Simulation summary

r²SCAN molecular dynamics gives the recoil ejection of Co from the surface of uncovered Co(0001) substrate (primary knock-on atom: outermost Co with 9 Co–Co bonds to the surface, 6.708 eV along the outward normal, 0.63 nm² simulation cell, 0 K, one trajectory) a force pulling the Co back (at 108.7 fs) of 0.90 eV/Å, a force pulling the Co back (at 140.84 fs) of 0.47 eV/Å and a force pulling the Co back (at 175.39 fs) of 0.26 eV/Å.